Computed values

[DFT-r2SCAN] LiTaO3 (space group R3c), LiNbO3-type structure, in biaxial tension in (0001), equal strains in the plane, free along its normal (remark: the structure may change to another form before the highest stress; past the first instability in r2SCAN): perpendicular strain ε_⊥ at an in-plane biaxial strain of 12.8% = -2.9 %, perpendicular strain ε_⊥ at an in-plane biaxial strain of 13% = -3.0 %, perpendicular strain ε_⊥ at an in-plane biaxial strain of 13.2% = -3.2 %, perpendicular strain ε_⊥ at an in-plane biaxial strain of 13.5% = -3.5 %, perpendicular strain ε_⊥ at an in-plane biaxial strain of 13.8% = -3.7 %, perpendicular strain ε_⊥ at an in-plane biaxial strain of 14% = -3.9 %
[PBEsol ΔSCF on r2SCAN+rVV10 geometries] clean GaAs(110), C atom (in C6H18N3Ti; bonded to 3 H and N; one of 6 alike) of the adsorbed product of the step Ti(NMe2)4 → Ti(NMe2)3* + NMe2*, adsorbate coverage of 0.74 per nm² (remark: not checked against measurements; the product may have lower forms): core-level C 1s binding-energy shift relative to C bonded to 3 H and N in gaseous Ti(NMe2)4, a mean over 8 such atoms = -0.08 eV
[r2SCAN+rVV10] α-cristobalite SiO2(101) with 4.9 single silanols per nm², band of the O-H stretch of weakly hydrogen-bonded OH bonded to Si (the lower in wavenumber of 2 such; one mode per cell) at the reacting site before the step O-SiMe3* + ZrCl4 → O-ZrCl3* + SiMe3Cl (earlier: SiMe3(NMe2) binds at O-H and loses NMe2 as HNMe2), 1.6 nm² cell: mean bond distance of the stretching bonds = 0.968 Å, Cartesian harmonic force constant k coupling the two atoms along their bond = 47.1 eV/Å², hydrogen-bonded H···O separation = 2.34 Å
[r2SCAN-D4//rev-vdW-DF2] the sublimation 1/2 In2(C4H11OSi)2(CH2SiMe3)4(s) → InC12H33OSi3(g) (C4H11OSi has SMILES C[Si](C)(C)C[O-], CH2SiMe3 has SMILES C[Si](C)(C)[CH2-]), molecular crystal, space group P-1, 2 formula units per primitive cell, hypothetical packing copied from the Ga analogue (remark: the same calculation in rev-vdW-DF2 missed its lab check on differences between like compounds): static sublimation energy without vibrational contributions = 181.8 kJ mol⁻¹, ΔH_sub(298 K) = 176.9 kJ mol⁻¹
[r2SCAN+rVV10 with HSE06 band edges] 2H-molybdenum ditelluride, Mn interstitial (remark: a lower state may be missing; less sure for a partly filled d or f shell; a charge may not be stable): transition level ε(+1/0) measured from the VBM = 0.11 eV, transition level ε(+1/0) measured down from the CBM = 1.08 eV
[RPBE] lone In adatom at a step of Al(100) whose edge runs along a close-packed row (remark: the same calculation in r2SCAN+rVV10 missed its lab check on metal adatoms): atomic adsorption energy at the ascending step edge, relative to the free atom (negative if bound) = -2.253 eV
[PBE0-D3(BJ)//ωB97X-D3(BJ)] association complex formed by ScBr3 and SiCl4 in the gas phase before they exchange ligands to yield ScBr2Cl and SiBrCl3, multiplicity = 1 (remark: not checked against measurements): ΔH(298 K) relative to separated reactants = -53.7 kJ mol⁻¹
[ωB97M-V/SMD//B3LYP-D4] the aqueous cleavage of the Si-Ge bond of Si(OH)2-Ge on an edge of a ten-atom cage cut from silicon and capped with H, as on a (100) face, with Si elsewhere (a cluster model of SiGe) by HF2⁻, 3 further explicit waters, etchant at 1 mol/L, associative path (remark: this method missed its lab check; ωB97M-V's barriers for Ge and SiGe are far above those from measured etch rates): overall free-energy barrier ΔG‡ (25 °C, largest climb from the reactants or any earlier minimum) = 39.1 kJ mol⁻¹, log₁₀(k_TST/s⁻¹) per bond (25 °C, [etchant] = 1 M) = 5.9, log_10 of the per-bond second-order Eyring rate constant (M⁻¹ s⁻¹) at 25 °C in the dilute limit = 5.9
[harmonic transition-state theory on RPBE//rev-vdW-DF2] the reaction MoO2(acac)2* → MoO2(acac)* + acac* on Mo(110) precovered with 4.6 H per nm², 1.75 nm² cell, acac: acetylacetonate (remark: the barrier may be too high, as the path starts above the reactants' lowest state; only an estimate, as no saddle converged; may be too fast, as any rise to the separated fragments isn't counted; further bonds break past the saddle): log10 of the unblocked reaction probability per gas-surface encounter at 300 °C (no blocking by the layer) = 0.0
[r2SCAN+rVV10] bare Rh(111) following oxygen adsorption, 12.1 × 10¹⁴ cm⁻² O added, reaction O(g) → O(surface), simulation cell with a 0.75 nm² cross-section parallel to the surface (remark: this method missed its lab check; a rebuilt layer, which a real surface needn't reach; r2SCAN+rVV10's magnetism here may be an artefact): average reaction energy from zero to this coverage = -4.59 eV
[DFT-r2SCAN] Re_W in a-WSi2, averaged over sites (remark: not checked against measurements; a learned potential made the glass; sites were chosen for an easy hop of the host's atom): binding energy of the solute–V_W pair at neighbouring sites (positive = bound) = 0.20 eV, activation barrier for a jump into an adjacent vacant W site = 2.43 eV, relative activation energy for vacancy hopping vs W (barrier difference less binding) = -0.12 eV
[ωB97M-V//ωB97X-D3(BJ)] gas-phase dissociation MnEt(CO)5 → MnEt(CO)4 + CO (remark: not checked against measurements): bond dissociation energy (BDE) at 0 K = 0.86 eV
[PBEsol on HSE06 geometries] wurtzite AlN (space group P63mc), Li on Al's site next to O on N's site, charge 0, spin 1/2, about Cs symmetry, nucleus: Li with 3 N at 1.92 to 2.35 Å and 1 O at 2.03 Å, part of the defect, 2.35 Å from the atom with the most spin (remark: the sign means little, as η is near 1): ⁷Li quadrupole coupling constant (QCC) = -0.28 MHz
[r2SCAN + T-matrix and Boltzmann transport] zinc-blende boron phosphide, Ta interstitial, N_defect = 1e20 cm^-3, charge state +1, free-carrier scattering omitted (remark: this method missed its lab check on dopants that give free carriers): average phonon-defect relaxation rate 1/τ at 1.5 THz, force-constant change only = 1.0 ns⁻¹, average phonon-defect relaxation rate 1/τ at 2 THz, force-constant change only = 3.7 ns⁻¹, average phonon-defect relaxation rate 1/τ at 3 THz, force-constant change only = 30 ns⁻¹, average phonon-defect relaxation rate 1/τ at 4 THz, force-constant change only = 140 ns⁻¹, average phonon-defect relaxation rate 1/τ at 6 THz, force-constant change only = 230 ns⁻¹, average phonon-defect relaxation rate 1/τ at 8 THz, force-constant change only = 220 ns⁻¹
[rev-vdW-DF2 with spin-orbit coupling] vertical heterostructure of one PtS2 monolayer on one polar α-In2Se3-type Al2Te3 monolayer, PtS2 (2×2) rotated 30° on the four-coordinate face of the polar monolayer (√3×√3), the latter strained to match and polarized toward the interface (remark: not checked against measurements; rough, as the gap is nearly or fully closed): E_CB of PtS2 on the vacuum scale (zero in the vacuum beneath the polar layer) = -5.634 eV
[DFT-HSE06] O vacancy with 2 N in place of 2 O beside it near the interface of amorphous Al2O3 on ZnO(11-20), 0.5 Å into the a-Al2O3 from interface 1 (remark: one site in one model; shallow levels aren't counted; a nearby site is lower; a lower state of another sort isn't counted): stable defect charge at E_F − E_V = 0, with E_V that of ZnO = 2 e, stable charge q at the ZnO conduction-band edge Fermi level position = 0.00 e